Computed values

At the EAM (force field) level, PtAu₄ (space group #71) shows a volume of 16.6 Å3/atom.
According to LDA, PbZrO₃ (space group #99) (+1.5% (001) biaxial strain) has a strain energy per atom of 4.681 meV per atom and an average in-plane stress (tensile positive) of 3.599 GPa.
According to LDA, h-BN (space group P63/mmc) (+2% biaxial strain in the (0001) plane, other dimensions held) has a strain energy per atom of 23.37 meV per atom and an average in-plane stress (tensile positive) of 20.65 GPa.
According to PBE+D3(BJ), Ga₄Se₃S (space group #156) ((0001) plane strained biaxially by +2%, remaining dimensions unchanged) has a me* of 0.12 m₀.